First-principles data

At the DFT (r2SCAN) level, the neutral gallium vacancy (VGa) in GaPt3Sc4 [R-3m, rhombohedral] shows a change of the net moment by a vacancy of 0.00 μB.
At the hybrid DFT (HSE06) level, the neutral oxygen vacancy (VO) in AlGaO4Zn [Imma, orthorhombic] shows a change of the net moment by a vacancy of 0.00 μB.
At the DFT (r2SCAN) level, the neutral manganese vacancy (VMn) in Be2MnPt [Fm-3m, cubic] shows a change of the net moment by a vacancy of -4.36 μB.
According to r2SCAN+rVV10, the neutral silver vacancy (VAg) in Ag2HgSe3SnTe [P1, triclinic] has a change of the net moment by a vacancy of 0.00 μB.
According to DFT (r2SCAN), a neutral N vacancy in ScZrN2 [P4/mmm] has a change of the net moment by a vacancy of 0.00 μB.
According to DFT (r2SCAN), a neutral N vacancy in MgIn2N2 [P63/mmc] has a change of the net moment by a vacancy of 0.00 μB.
According to r2SCAN+rVV10, the neutral cadmium vacancy (VCd) in CdMgS4Zn2 [I-4, tetragonal] has a change of the net moment by a vacancy of 0.00 μB.
According to r2SCAN+rVV10, the neutral tellurium vacancy (VTe) in Cs2Se2Te [Cmc21, orthorhombic] has a change of the net moment by a vacancy of 0.00 μB.
At the DFT (r2SCAN) level, the neutral oxygen vacancy (VO) in NbO [Pm-3m, cubic] shows a change of the net moment by a vacancy of 0.00 μB.
According to r2SCAN+rVV10, the neutral gallium vacancy (VGa) in Ga2Mg2S2Se3 [P-3m1, trigonal] has a change of the net moment by a vacancy of 0.00 μB.
At the DFT (r2SCAN) level, the neutral oxygen vacancy (VO) in AuKO [I4/mmm, tetragonal] shows a change of the net moment by a vacancy of 0.00 μB.
According to r2SCAN+U, the neutral nickel vacancy (VNi) in NiO6Si2Zn [C2/c, monoclinic] has a change of the net moment by a vacancy of 4 μB.